LDA gives fcc titanium an electronic DOS in a window of about ±0.4 eV centered on the Fermi energy of 1.713 states/eV per atom.
GFN1-xTB (tight binding) predicts that Ga3Al2P3As2 in R3m (+4.5% shear strain between [0001] and [1-100]) has a ΔE vs. the undeformed cell of 4.170 meV per atom and a τ of 1.311 GPa.
LAK gives ordered Hf$_{0.5}$Zr$_{0.5}$N in P4/mmm (+2.4% biaxial strain in the (001) plane) an electronic DOS in a window of about ±0.2 eV centered on the Fermi energy of 0.309 states/eV per atom and an average v$_F$ of 10.13 10⁵ m/s.
PBEsol predicts that Cs$_6$OCl$_4$ in R-3c (+1% uniaxial strain along [0001]) (remark: doubtful) has a reciprocal of the direction-averaged inverse hole effective mass of 5.322 m_e.